Computed values

Cl_Se (next to 1 Be) in MgBeSe₂ (Cm) (1 out of 24) was studied in PBEsol, where its net μ_spin per cell equals 1 μ_B and its maximum atom-resolved spin moment equals 0.158 μ_B.
Zr_Al in 3C-AlN (1 out of 27) was studied in HSE06 (remark: doubtful), where its net μ_spin per cell equals 0.250 μ_B and its maximum atom-resolved spin moment equals 0.052 μ_B.
Sn_Sb in FrNa₂SbS₄ (I-42m) (1 out of 4) was studied in r²SCAN, where its net μ_spin per cell equals 1 μ_B and its maximum atom-resolved spin moment equals 0.171 μ_B.
Sb_Te in PuNTe (P4/nmm) (12.5% Sb substitution) was studied in HSE06+D3(BJ), where its net μ_spin per cell equals 30.11 μ_B and its maximum atom-resolved spin moment equals 3.915 μ_B.
Cl_O (6-fold site) in Na₄NpO₅ (I4/m) (1 out of 15) was studied in PBEsol+U, where its net μ_spin per cell equals 4 μ_B and its maximum atom-resolved spin moment equals 1.953 μ_B.
Within r²SCAN, Hg substituting for Al (site 2 of 3) in ScIn2Al3N6 (Cm) (1 in 9) is found to have a net μ_spin per cell of 0.999 μ_B and a maximum atom-resolved spin moment of 0.283 μ_B.
Within PBEsol, neutral Hᵢ in Pd₇Ni (Fm-3m) (simulation box of 32 atoms) (remark: doubtful) is found to have a net μ_spin per cell of 9.077 μ_B.
Within MS0, Pt_Fe in MnZnFe₄O₈ (F-43m) (1 out of 8) is found to have a net μ_spin per cell of 44 μ_B and a maximum atom-resolved spin moment of 4.544 μ_B.
Neutral Hᵢ in KICl₂ (R-3m) (simulation box of 28 atoms) was studied in AM05, where its net μ_spin per cell equals 1 μ_B and its maximum atom-resolved spin moment equals 0.382 μ_B.
Within r²SCAN+rVV10, neutral Va_Te (site 6 of 8) in WMo₂VTe₈ (P3m1) (simulation box of 36 atoms) is found to have a net μ_spin per cell of 5 μ_B and a maximum atom-resolved spin moment of 1.983 μ_B.
Within MS-PBEl, Mo_Mg (site 2 of 2) in clinopyroxene MgGeO₃ (C2/c) (8.33% Mo substitution) (remark: doubtful: the moment doesn't fit the electron count, so bands are partly filled on this k-mesh) is found to have a net μ_spin per cell of 3.001 μ_B and a maximum atom-resolved spin moment of 2.516 μ_B.
As_O (4-fold site) in Sr₂SnO₄ (Cmce) (1 out of 16) was studied in r²SCAN, where its net μ_spin per cell equals 1 μ_B and its maximum atom-resolved spin moment equals 0.263 μ_B.
A neutral Y vacancy in YSc4AlN6 (P3m1) (48-atom cell) was studied in PBEsol, where its net μ_spin per cell equals 0.993 μ_B and its maximum atom-resolved spin moment equals 0.139 μ_B.
Ni_Zn in stannite Cu₂ZnSiTe₄ (1 out of 4) was studied in r²SCAN+rVV10 (remark: doubtful: the moment doesn't fit the electron count, so bands are partly filled on this k-mesh), where its net μ_spin per cell equals 1.333 μ_B and its maximum atom-resolved spin moment equals 0.838 μ_B.
A neutral Cu interstitial in H2CuFe2As2O10 (P-1) (34-atom cell) was studied in AK13 (remark: not the ground state), where its net μ_spin per cell equals 21 μ_B and its maximum atom-resolved spin moment equals 4.087 μ_B.
Within r²SCAN, O_F in α-AlF₃ (1 out of 24) is found to have a net μ_spin per cell of 1 μ_B and a maximum atom-resolved spin moment of 0.744 μ_B.
Within LDA, Bi_Sn in Na₂CoSnO₄ (P2/m) (1 out of 4) is found to have a net μ_spin per cell of 13 μ_B and a maximum atom-resolved spin moment of 2.594 μ_B.
Neutral Nbᵢ in Ag₃NbSe₂Te₂ (Cmm2) (simulation box of 32 atoms) was studied in PBEsol, where its net μ_spin per cell equals 1 μ_B and its maximum atom-resolved spin moment equals 0.431 μ_B.
Within optPBE-vdW, Sb_V in MoVTe₄ (P-3m1) (1 out of 6) (remark: doubtful: the moment doesn't fit the electron count, so bands are partly filled on this k-mesh) is found to have a net μ_spin per cell of 5.662 μ_B and a maximum atom-resolved spin moment of 1.350 μ_B.
Co_Be in zinc blende BeTe (1 out of 16) was studied in EV93, where its net μ_spin per cell equals 3.001 μ_B and its maximum atom-resolved spin moment equals 2.178 μ_B.
Sb_Se (site 4 of 6) in ZrSn₄S₄Se₆ (P3m1) (1 out of 18) was studied in rVV10 (remark: doubtful: the moment doesn't fit the electron count, so bands are partly filled on this k-mesh), where its net μ_spin per cell equals 0.717 μ_B and its maximum atom-resolved spin moment equals 0.137 μ_B.
Within r²SCAN+D3(BJ)-ATM, N_O (site 1 of 5) in NaBaScSi₂O₇ (P2₁/m) (1 out of 14) is found to have a net μ_spin per cell of 1 μ_B and a maximum atom-resolved spin moment of 0.587 μ_B.
Within LDA, In_Hf in La₂Hf₃O₉ (I23) (1 out of 6) is found to have a net μ_spin per cell of 0.999 μ_B and a maximum atom-resolved spin moment of 0.384 μ_B.
Within r²SCAN, Cu_Ni (site 2 of 2) in TiNi₆Zn (P4/mmm) (1 out of 24) (remark: doubtful: two programs disagree under PBEsol) is found to have a net μ_spin per cell of 4.423 μ_B.
Within r²SCAN, a neutral Cu vacancy in CuGaW2O8 (C2/c) (48-atom cell) is found to have a net μ_spin per cell of 1 μ_B and a maximum atom-resolved spin moment of 0.323 μ_B.
Within r²SCAN+rVV10, S substituting for Br (next to 3 Mn) in MnFeBr4 (R-3m) (1 in 16) is found to have a net μ_spin per cell of 35.39 μ_B and a maximum atom-resolved spin moment of 4.580 μ_B.
Pb_Cu in BeCu₂SiS₄ (I-42m) (1 out of 10) was studied in OFR2 (remark: doubtful), where its net μ_spin per cell equals 0.238 μ_B and its maximum atom-resolved spin moment equals 0.023 μ_B.
Within r²SCAN, Mg_Na in Rb₂NaAsF₆ (Fm-3m) (1 out of 4) is found to have a net μ_spin per cell of 1 μ_B and a maximum atom-resolved spin moment of 0.124 μ_B.
Al_Zn in Sr₂ZnNSb (P2₁/m) (1 out of 8) was studied in PBEsol (remark: doubtful), where its net μ_spin per cell equals 0.000 μ_B and its maximum atom-resolved spin moment equals 0.000 μ_B.
Within r²SCAN+D3(BJ), Ge_Al (next to 3 P and 1 Sb) in Ga₂Al₂P₃Sb (P3m1) (12.5% Ge substitution) (remark: doubtful: the moment doesn't fit the electron count, so bands are partly filled on this k-mesh) is found to have a net μ_spin per cell of 0.556 μ_B and a maximum atom-resolved spin moment of 0.089 μ_B.
Neutral Sn_S (site 2 of 4) in ZrSnPt₂S₈ (P-3m1) (simulation box of 36 atoms) was studied in r²SCAN+D3(BJ) (remark: doubtful), where its net μ_spin per cell equals 0.166 μ_B and its maximum atom-resolved spin moment equals 0.015 μ_B.
Within r²SCAN+D4, neutral v_As (next to 2 Ga and 2 In) in In₂GaAl₂As₅ (I-4m2) (simulation box of 50 atoms) is found to have a net μ_spin per cell of 1 μ_B and a maximum atom-resolved spin moment of 0.108 μ_B.